rev-vdW-DF2 run on monoclinic GaAl4BAs6 (space group Cm, no. 8) (remark: doubtful: it includes the strain energy of another functional's geometry) finished: energy of mixing from GaAl5As6 and GaB5As6 in the Cm structure = 70.90 meV/atom